Calculated properties

Compound  Case  Theory  Remark  Result
bare Cu(111) surface  reaction RuO4 → RuO3* + O* at a full inhibitor layer of butanethiol (bound by BuSH → C4H9S* + ½ H2; 6.1 per nm²), surface cell area 1.48 nm², p = 10 Pa  transition-state theory on r2SCAN+rVV10  not checked against measurements; from a constrained structure, not a true saddle; includes a rearrangement of the surface; the inhibitors move aside, over an unknown barrier; the top may be a constrained point on the way into the layer; the top of the way in, as none of the reaction's own was located; with estimated vibrations  log10 of the rate constant of the reverse reaction in s⁻¹ at 250 °C -9.1
hydroxylated m-HfO$_{2}$($\bar{1}$11) (2.3 terminal OH/nm², 2.3 bridging OH/nm²)  reaction O-H* + MoF6 → O-MoF5* + HF (with that O pulled off the surface), surface cell area 1.31 nm², p = 10 Pa  transition-state theory on optB88-vdW//r2SCAN+rVV10  r2SCAN+rVV10 missed its lab check on sticking probabilities; a lower path may exist; with estimated vibrations  log10 of the rate constant of the reverse reaction in s⁻¹ at 250 °C 9.6; log10 of the probability of reaction per gas-surface collision at 250 °C 0.0
clean TiN(100) surface  reaction MoCl5 → MoCl4* + Cl* at a full inhibitor layer of 1,2-ethanedithiol (bound by ethanedithiol → C2H5S2* + ½ H2; 3.4 per nm²), surface cell area 1.78 nm², p = 10 Pa  transition-state theory on r2SCAN+rVV10  not checked against measurements; from a constrained structure, not a true saddle; other bonds change too; the inhibitors move aside, over an unknown barrier; the rate leaves out the wait in a deeper state, so may be far too fast; the reference layer relaxed to a lower form; the top may be a constrained point on the way into the layer; with estimated vibrations  log10 of the rate constant of the reverse reaction in s⁻¹ at 400 °C 1.3; log10 of the probability of reaction per gas-surface collision at 400 °C 0.0
bare W(110)  reaction [C4H9S]* + WF6 → F* + [C4H9S]WF5* at a full inhibitor layer of butanethiol (bound by BuSH → C4H9S* + ½ H2; 6.1 per nm²), 1.48 nm² cell, gas at 10 Pa  transition-state theory on rev-vdW-DF2//r2SCAN+rVV10  not checked against measurements; a higher saddle may lie on the way; an inhibitor lifts off the surface, over an unknown barrier; from a constrained structure, not a true saddle; includes a rearrangement of the surface; the top may be a constrained point on the way into the layer; with estimated vibrations  log10 of the rate constant of the reverse reaction in s⁻¹ at 400 °C 6.4